Q: What does DFT-PBEsol give for Mn₃Si₄ (manganese silicide) [I4/mmm, No. 139] (ferromagnetic) (remark: doubtful)?
A: The highest spin magnetic moment among all atomic sites is 0.294 μB.

Q: What does BLYP give for γ-manganese(II) sulfide (under 1 GPa pressure) (remark: not the ground state)?
A: The highest spin magnetic moment among all atomic sites is 4.239 μB.
In experiments on MnS (wurtzite, P63mc) at ambient pressure, the ordered moment is 5 μB (for Mn).

Task: estimate the DFT-PBEsol result for SrCuCrS₃ (strontium copper chromium sulfide) [P2₁/m, No. 11] (90-degree spiral spin configuration).
Answer: highest spin magnetic moment among all atomic sites 2.710 μB and E − E(FM start) 38.50 meV per Cr atom

Task: estimate the WC result for NpNi₂Si₂ (neptunium nickel silicide) [I4/mmm, No. 139] ((110)-plane biaxial strain: +2.25%).
Answer: highest spin magnetic moment among all atomic sites 3.309 μB